* antifluorite Na₂O, uniaxial strain ε = -1% along [001]: HSE06 calculated direct gap E_g,dir 3.420 eV
* half-Heusler TiCoSb in F4̄3m, cubic: GGA-PBEsol calculated direct gap E_g,dir 1.790 eV
* zinc-blende ZnS, pressure: 7.5 GPa: revPBE+D3(BJ) calculated direct gap E_g,dir 2.642 eV [measured: ZnS (cubic, F-43m) at ambient pressure: band gap 3.68 eV (298 K)]
* hexagonal YAuO₂ in P6₃/mmc, hexagonal: LDA calculated direct gap E_g,dir 2.579 eV